When the reaction Zr* + 4 F* + 3 Ga(NMe2)3(g) → Zr vacancy + ZrF(NMe2)3(g) + 3 GaF(NMe2)2(g) at a top Zr atom (originally bonded to 6 F) on beta-ZrF<sub>4</sub> (-111) (1.80 nm² surface cell) is calculated with rev-vdW-DF2//r2SCAN+rVV10 (remark: r2SCAN+rVV10 missed its lab check on which materials etch), the overall reaction energy, normalized per atom removed is 3.35 eV.